First-principles data

DFT (r2SCAN) predicts that MgZnO2(11-20) (#187) (7.0 Å thick) has an ionization energy of 4.9 eV.